First-principles data

formula; symmetry; method; computed band gap [eV]
Cs2PaI6; Fm-3m; r²SCAN+rVV10; 1.14
potassium lithium thallium fluoride (KLi₂TlF₆); R3; HSE; 4.92